Calculated properties

the aqueous half-reaction [GeCl2(OH)3]⁻ + 2 H⁺ + 2 e⁻ ⇌ [GeCl2(OH)]⁻ + 2 H2O / DLPNO-CCSD(T)/CBS//B3LYP-D4 plus ωB97M-V/SMD solvation with no outer waters (remark: the same calculation in ωB97M-V/SMD missed its lab check; the method's mean absolute error on like measurements is 0.29 V) / standard-state reduction potential referenced to SHE 0.05 V
the aqueous half-reaction [WOF3(OH)(H2O)] + e⁻ ⇌ [WOF3(OH)(H2O)]⁻ / r2SCAN-D4/SMD//B3LYP-D4 with 12 explicit outer waters (remark: the method's mean absolute error on like measurements is 0.30 V) / standard-state reduction potential referenced to SHE -0.69 V
aqueous half-reaction [TeOF3(OH)2]⁻ + 2 H⁺ + 2 e⁻ ⇌ [TeF3(OH)2]⁻ + H2O / DLPNO-CCSD(T)/CBS//B3LYP-D4 plus ωB97M-V/SMD solvation with no outer waters (remark: the same calculation in ωB97M-V/SMD missed its lab check; the method's mean absolute error on like measurements is 0.29 V) / standard-state reduction potential referenced to SHE 1.09 V
the aqueous half-reaction [VF5(H2O)] + e⁻ ⇌ [VF5(H2O)]⁻ / PBE0-D3(BJ)/SMD//B3LYP-D4 with no outer waters and a literature proton hydration energy (remark: the same calculation in ωB97M-V/SMD missed its lab check; the method's mean absolute error on like measurements is 0.38 V) / standard-state reduction potential referenced to SHE 2.20 V